Task: estimate the PBEsol + transition-state theory with r2SCAN vibrations result for a Cu monovacancy (V<sub>Cu</sub>) in AlCu<sub>3</sub> (Pmmn) (with the a axis shorter than b) (remark: the same calculation in r2SCAN missed its lab check on diffusion in compounds).
Answer: base-10 logarithm of the a-axis defect diffusivity in cm²/s at 300 °C -9.5

Task: estimate the PBEsol + transition-state theory with r2SCAN vibrations result for the Si adatom on Hf/Si-terminated C49 HfSi2(001) (ideal cut) (remark: the same calculation in r2SCAN missed its lab check on pure metals' adatoms; this ideal face wouldn't be stable in equilibrium).
Answer: log10 D<sub>defect</sub> (cm²/s) at 300 °C, ∥ [100] -5.8

Task: estimate the r2SCAN + transition-state theory with r2SCAN vibrations result for an Al monovacancy (V<sub>Al</sub>) in niobium trialuminide (I4/mmm) (D022 structure) (remark: this method missed its lab check on diffusion in compounds).
Answer: lg D of the migrating defect in the [001] direction (c axis), D in cm² s⁻¹, 300 °C -12.8

Q: What does r2SCAN + transition-state theory with r2SCAN vibrations give for a single Ta adatom on the Si-terminated surface of the CuAl<sub>2</sub>-type Ta<sub>2</sub>Si(211) slab (top atoms shifted to the lowest form found in the cut's own cell) (remark: this method missed its lab check on pure metals' adatoms; a lower path may exist; may include the magnetism of the slab's underside; uses lower magnetic states in which it wasn't relaxed; this form of the face wouldn't be stable in equilibrium)?
A: The lg D<sub>defect</sub> (D in cm²/s, 300 °C, ⊥ [-111]) is -20.6, the log10 of the surface mass-transport diffusivity δD (cm³/s) at 100 °C across [-111], stoichiometric crystal is -50.4, the log10 of the surface mass-transport diffusivity δD (cm³/s) at 300 °C across [-111], stoichiometric crystal is -35.5 and the log10 of the surface mass-transport diffusivity δD (cm³/s) at 400 °C across [-111], stoichiometric crystal is -31.3.

Task: estimate the RPBE + transition-state theory with r2SCAN vibrations result for the Al vacancy on Al-terminated D513 Ni2Al3(0001) (ideal cut, lowest-energy termination) (remark: the same calculation in r2SCAN missed its lab check on pure metals' adatoms; this ideal face wouldn't be stable in equilibrium).
Answer: decimal logarithm of the defect diffusivity in cm²/s at 300 °C -10.0, lg(δD) for surface mass transport, δD in cm³/s, T = 100 °C, stoichiometric crystal -39.4, lg(δD) for surface mass transport, δD in cm³/s, T = 300 °C, stoichiometric crystal -28.1 and lg(δD) for surface mass transport, δD in cm³/s, T = 400 °C, stoichiometric crystal -24.9

Q: What does PBEsol + transition-state theory with r2SCAN vibrations give for a Si self-interstitial (Si<sub>i</sub>) in Rh<sub>2</sub>Si (Pnma) (remark: the same calculation in r2SCAN missed its lab check on diffusion in compounds)?
A: The log₁₀ of the defect's own diffusivity parallel to b (cm²/s, not multiplied by defect concentration) at 300 °C is -6.2.

Task: estimate the RPBE + transition-state theory with r2SCAN vibrations result for Al on Zr's site paired with one Zr vacancy in Al3Zr (Pm-3m) (remark: the same calculation in r2SCAN missed its lab check on diffusion in compounds).
Answer: log₁₀ of the defect's own diffusivity (cm²/s, not multiplied by defect concentration) at 300 °C -28.0

Task: estimate the RPBE + transition-state theory with r2SCAN vibrations result for V_TiV_Si in titanium disilicide (Cmcm) (remark: the same calculation in r2SCAN missed its lab check on diffusion in compounds; a lower path may exist).
Answer: lg D of the migrating defect in the [001] direction (c axis), D in cm² s⁻¹, 300 °C -18.8